Q: What does r2SCAN+rVV10 give for P21/c ZrO2 co-doped with 6.25% Al on the cation sublattice and 3.12% H on the anion sublattice (0 GPa, Zr30Al2O62H2 quasirandom supercell, single configuration) (remark: not checked against measurements)?
A: The shortest edge length of the pseudo-cubic unit cell is 5.137 Å, the intermediate edge length of the pseudocubic cell is 5.181 Å and the long-axis lattice parameter of the pseudocubic cell is 5.290 Å.